Computed values

zinc blende GaN with Sr on 4.17% of the cation sites and Ge on 4.17% of the cation sites, stress-free, one quasi-random Ga44Sr2Ge2N48 cell
functional: r2SCAN+rVV10
CN_eff(Ga): 4.0
mean bond length around Ga: 1.949 Å
CN_eff(Ge): 4.0
mean bond length around Ge: 1.884 Å
CN_eff(Sr): 4.0
mean bond length around Sr: 2.328 Å

wurtzite GaN co-doped with Be (25% of cation sites) and Ge (25% of cation sites), fully relaxed, single Ga24Be12Ge12N48 SQS
functional: r2SCAN+rVV10
CN_eff(Ga): 3.9
mean bond length around Ga: 1.929 Å
CN_eff(Be): 3.8
mean bond length around Be: 1.794 Å
CN_eff(Ge): 3.9
mean bond length around Ge: 1.867 Å

planar-constrained hexagonal h-GaN with 12.5% of the cations replaced by Mg and 12.5% by Ge, fully relaxed, single Ga36Mg6Ge6N48 SQS
functional: r2SCAN+rVV10
CN_eff(Ga): 3.7
mean bond length around Ga: 1.954 Å
CN_eff(Ge): 4.1
mean bond length around Ge: 1.912 Å
CN_eff(Mg): 4.2
mean bond length around Mg: 2.074 Å

GaN:Mg (rock salt, 18.8 cation% Mg, 6.25% of N sites vacant for charge compensation), fully relaxed, single Ga39Mg9N45 SQS
functional: r2SCAN+rVV10
CN_eff(Ga): 5.1
mean bond length around Ga: 2.065 Å
CN_eff(Mg): 5.9
mean bond length around Mg: 2.203 Å
CN_eff(N): 5.4
mean bond length around N: 2.084 Å

polar orthorhombic (Pca21) ZrO2 with Ga on 12.5% of the cation sites and compensating vacancies on 3.12% of the O sites, (111) film at 0% biaxial strain, one quasi-random Zr28Ga4O62 cell
functional: r2SCAN+rVV10
remark: the polar phase is strongly distorted
CN_eff(Ga): 5.1
mean bond length around Ga: 1.957 Å
CN_eff(Zr): 6.3
mean bond length around Zr: 2.130 Å
CN_eff(O): 3.2
mean bond length around O: 2.106 Å

planar-constrained hexagonal h-GaN with 8.33% of the cations replaced by Mg and 8.33% by Ti, lattice-matched in plane to wurtzite (0001), biaxially strained by 0%, one SQS supercell (Ga40Mg4Ti4N48)
functional: r2SCAN+rVV10
CN_eff(Ga): 3.1
mean bond length around Ga: 1.855 Å
CN_eff(Mg): 3.4
mean bond length around Mg: 1.961 Å
CN_eff(Ti): 3.6
mean bond length around Ti: 1.895 Å

Ga-doped antipolar orthorhombic Pbca ZrO2 with 6.25% Ga on the cation sites and 1.56% charge-compensating O vacancies on the O sites, epitaxially strained to the (001) plane of the polar phase at +3% biaxial strain, in its own lowest-energy orientation, single Zr30Ga2O63 SQS
functional: r2SCAN+rVV10
CN_eff(Ga): 4.7
mean bond length around Ga: 1.988 Å
CN_eff(Zr): 6.7
mean bond length around Zr: 2.163 Å
CN_eff(O): 3.3
mean bond length around O: 2.150 Å

planar-constrained hexagonal h-GaN with 4.17% of the cations replaced by Li and 8.33% by Ti, fully relaxed, single Ga42Ti4Li2N48 SQS
functional: r2SCAN+rVV10
CN_eff(Ga): 3.7
mean bond length around Ga: 1.950 Å
CN_eff(Ti): 4.1
mean bond length around Ti: 1.959 Å
CN_eff(Li): 3.6
mean bond length around Li: 2.029 Å

planar-constrained hexagonal h-GaN with 6.25% of the cations replaced by Zn and 2.08% by W, fully relaxed, single Ga44Zn3WN48 SQS
functional: r2SCAN+rVV10
CN_eff(Ga): 3.5
mean bond length around Ga: 1.938 Å
CN_eff(Zn): 3.3
mean bond length around Zn: 1.988 Å
CN_eff(W): 3.9
mean bond length around W: 1.901 Å